Computed values

| Crystal | Method | Remark | Electronic reaction energy [eV] | Reaction free energy with each gas at 1 bar (200 °C) [eV] | Reaction free energy with each gas at 1 bar (300 °C) [eV] | Reaction free energy with each gas at 1 bar (400 °C) [eV] |
|---|---|---|---|---|---|---|
| the reaction W((CH3)3CN)2(N(CH3)2)2(g) + 9 H2(g) → W(s) + 2 N2(g) + 12 CH4(g) | optB88-vdW//rev-vdW-DF2 | this method missed its lab check, putting depositions too far uphill | -6.59 | -9.14 | -9.82 | -10.46 |